First-principles data

crystal & space group & system & method & remark & conduction-band effective mass [m_e] & expt. \\
\hline
rhombohedral ordered Mg$_{0.25}$Zn$_{0.75}$O & R3m & - & PBE & - & 0.19 & - \\
hexagonal Zn$_{2}$In$_{2}$O$_{5}$ & P6$_{3}$/mmc & - & revPBE & - & 0.15 & - \\
trigonal ordered Cd$_{0.5}$Mg$_{0.5}$Se & P3m1 & - & PBEsol & - & 0.12 & - \\
ZnSnBr$_{6}$ & - & two-dimensional structure, biaxially strained in plane by +2% & PW91 & - & 1.07 & - \\
SnO2 & P213 & - & SCAN & - & 0.40 & SnO2 (P42/mnm): electron mass 0.3 m_e (density-of-states) \\
SiC & P63/mmc & on the lattice of GeC & rev-vdW-DF2 & - & 0.14 & unstrained SiC (α, wurtzite, P63mc): electron mass 0.6 m_e \\
trigonal La$_{3}$YO$_{6}$ & P3m1 & -3% strain along [1$\bar{1}$00], no Poisson relaxation & PBE & - & 1.49 & - \\
orthorhombic SrPbZrTiO$_{6}$ & Pmm2 & - & PBEsol & doubtful & 0.75 & - \\
anatase titanium dioxide & I4$_{1}$/amd & - & LDA (VWN) & - & 0.56 & electron mass 1 m_e (anatase, approximate) \\
Sb2WO6 & Aea2 & - & PBEsol & doubtful & 1.28 & - \\
Rb2CsScF6 & I4/m & - & PBEsol & - & 0.51 & - \\
RbYCdN2 & Ima2 & - & PBE & - & 0.28 & - \\